compound & symmetry & system & method & remark & result \\
\hline
La2SiO5 & P21/c & Hf substituting for La (7-fold site), 1 in 8 & hybrid DFT (HSE06) & doubtful: the result may have an error that comes from the set-up or the analysis & largest spin moment on one atom 0.085 μB \\
Hf₃Zr₂Se₆Te₄ & P3m1 & Ta substitutional on Zr (site 1 of 2), substitution level 1/6 & DFT (r2SCAN) & doubtful: it includes the strain energy of another functional's geometry & substitution energy 2.3 eV \\